DFT results

| crystal | system | method | remark | result |
|---|---|---|---|---|
| clean AlN(10-10) surface | F atom (bonded to Al of the surface; F-surface Al 1.67 Å; one of 2 alike) of reacted NF3 (split into N (on N) and 3 × F (on Al)), coverage 1.08 per nm² | PBEsol ΔSCF on r2SCAN+rVV10 geometries | not checked against measurements; other products may be lower | F 1s BE shift (reference: F attached to N in NF3 vapor) -5.75 eV |
| gallium nitride (GaN) | Se substitutional on N (Se_N), charge +1, no free-carrier scattering, 1e20 defects/cm³, 300 K, relaxation-time approximation | PBEsol (partly with r2SCAN force constants) + T-matrix and Boltzmann transport | the same calculation in r2SCAN missed its lab check on dopants that give free carriers; the defect's scattering is probably a little low | vibrational frequency below which modes carry 50% of the phonon heat flux 2.0 THz; phonon mean free path at 50% cumulative thermal conductivity 650 nm |